DFT results

When MnFe2Pt2Ni5 in P4/mmm is calculated with GGA-PBEsol, the heat of formation is -0.02 eV per atom. When Pb2SnS3 in Pmmn is calculated with SevenNet-0 (machine-learned potential), the heat of formation is -0.50 eV per atom. When Be2HgSe3 in #9 is calculated with PET-OMAD-S+D3(BJ) (machine-learned potential), the heat of formation is -0.53 eV per atom. When Ge3SiSn4 in #160 is calculated with HSE (remark: doubtful: it includes the strain energy of another functional's geometry), the heat of formation is 0.12 eV per atom.